At the r2SCAN level, Ga<sub>2</sub>InMg<sub>3</sub>Ca<sub>3</sub> (P-62m) shows a theoretical density of 3.27 g/cm3.

At the r2SCAN level, Ba<sub>3</sub>Zn<sub>2</sub>B<sub>3</sub>O<sub>9</sub>F (Pnma) shows a theoretical density of 4.86 g/cm3.

At the r²SCAN+rVV10 level, FeBa<sub>3</sub>S<sub>5</sub> (Pnma) shows a theoretical density of 4.34 g/cm3.

At the r2SCAN level, PdMoV (P4/nmm) shows a theoretical density of 9.59 g/cm3.

According to r2SCAN, Y<sub>3</sub>CF<sub>3</sub> (R-3) has a theoretical density of 4.99 g/cm3.

At the r2SCAN level, Y2Rh2Pd (P4/mbm) (remark: elastically unstable) shows a theoretical density of 8.29 g/cm3.

According to r2SCAN, InAg<sub>3</sub>Ca<sub>2</sub>Ge<sub>4</sub> (P-4m2) has a theoretical density of 6.32 g/cm3.

At the r2SCAN level, SnZnBa<sub>4</sub> (C2/c) shows a theoretical density of 4.34 g/cm3.

According to r2SCAN, SnPt<sub>3</sub>La<sub>2</sub>Si<sub>4</sub> (P-4m2) has a theoretical density of 9.49 g/cm3.

According to r²SCAN+rVV10, C<sub>6</sub>H<sub>12</sub>BNO<sub>6</sub> (C222<sub>1</sub>) has a theoretical density of 1.51 g/cm3.

According to r²SCAN+rVV10, Sr<sub>5</sub>P<sub>3</sub> (P6<sub>3</sub>/mcm) has a theoretical density of 3.73 g/cm3.

According to r2SCAN, CuAgK<sub>2</sub>F<sub>6</sub> (Fm-3m) has a theoretical density of 4.12 g/cm3.

At the r2SCAN level, Ag<sub>6</sub>ClF<sub>5</sub> (C2/m) (remark: elastically unstable) shows a theoretical density of 6.98 g/cm3.

According to r2SCAN, TaCu5Au4 (P4/mmm) (remark: elastically unstable) has a theoretical density of 14.7 g/cm3.

At the r²SCAN+U level, SrZnNi2F8 (Cmmm) shows a theoretical density of 4.47 g/cm3.

At the r²SCAN+rVV10 level, ScAuBaTe<sub>2</sub>Se (Cmcm) shows a theoretical density of 7.03 g/cm3.

According to r2SCAN, SnAu<sub>3</sub>Sr<sub>2</sub>Ge<sub>4</sub> (P-4m2) has a theoretical density of 8.68 g/cm3.

At the r2SCAN level, ZnGe<sub>2</sub>F<sub>6</sub> (C2/c) shows a theoretical density of 4.04 g/cm3.

According to r2SCAN, Ca<sub>3</sub>Sr<sub>4</sub>Ba<sub>4</sub> (C2/m) has a theoretical density of 2.74 g/cm3.

At the r²SCAN+rVV10 level, Bi<sub>5</sub>Y (Cmmm) shows a theoretical density of 10.3 g/cm3.

At the r²SCAN+U level, Mn<sub>3</sub>K<sub>4</sub>F<sub>12</sub> (I4<sub>1</sub>/amd) shows a theoretical density of 3.20 g/cm3.

According to r2SCAN, BaAgAuSn2 (I-4m2) has a theoretical density of 8.42 g/cm3.

At the r2SCAN level, Rh<sub>7</sub>La<sub>2</sub> (P6<sub>3</sub>/mmc) shows a theoretical density of 10.3 g/cm3.

Experimentally, U6Mn (I4/mcm) has a density of 17.8 g/cm³. According to r2SCAN, U6Mn (I4/mcm) has a theoretical density of 18 g/cm3.

At the r²SCAN+U level, Mn<sub>2</sub>Ca<sub>3</sub>O<sub>8</sub> (R-3m) shows a theoretical density of 3.69 g/cm3.

At the r2SCAN level, InLa<sub>3</sub>Ge (Fmmm) shows a theoretical density of 6.64 g/cm3.

At the r2SCAN level, LiTl (Cmce) shows a theoretical density of 7.88 g/cm3.

According to r²SCAN+rVV10, Cu<sub>3</sub>O<sub>2</sub>AsF<sub>6</sub> (C2/m) has a theoretical density of 4.17 g/cm3.

According to r2SCAN, SnTaNbO6 (Cm) has a theoretical density of 6.06 g/cm3.

At the r2SCAN level, In<sub>2</sub>Pt<sub>9</sub>Cr (P4/mmm) shows a theoretical density of 17.9 g/cm3.

According to r2SCAN, Au<sub>4</sub>Ag<sub>2</sub>CaGe (R-3m) (remark: elastically unstable) has a theoretical density of 12.3 g/cm3.

At the r2SCAN level, Au<sub>5</sub>Ca<sub>2</sub>Si (I4mm) (remark: elastically unstable) shows a theoretical density of 9.77 g/cm3.